{"compound": "Al4N2AsP", "space_group": "No. 9", "method": "SevenNet-l3i5 (machine-learned potential)", "energy relative to the composition-weighted average of Al2NP and Al2NAs in their Pmn21 forms [meV per atom]": -0.639}